{"compound": "w-AlN", "system": "N(i)–Hf(Al) pair, charge +1, spin 1/2, about C1 symmetry, nucleus: Al with 4 N at 1.86 to 1.89 Å, 5.21 Å from the atom with the most spin", "method": "DFT-HSE06", "remark": "the isotropic part lacks core polarization", "principal ²⁷Al hyperfine coupling of smallest magnitude [MHz]": 4.99, "²⁷Al principal hyperfine constant Aii (middle in magnitude) [MHz]": 5.10, "principal ²⁷Al hyperfine coupling of largest magnitude [MHz]": 7.56}
{"compound": "alpha-Al2O3", "system": "Zr(Al)–Hf(Al) pair, charge -1, spin 1/2, about C1 symmetry, nucleus: Al with 6 O at 1.82 to 1.99 Å, 3.23 Å from the atom with the most spin", "method": "DFT-HSE06", "remark": "the isotropic part lacks core polarization", "principal ²⁷Al hyperfine coupling of smallest magnitude [MHz]": 17.8, "²⁷Al principal hyperfine constant Aii (middle in magnitude) [MHz]": 18.1, "principal ²⁷Al hyperfine coupling of largest magnitude [MHz]": 19.2}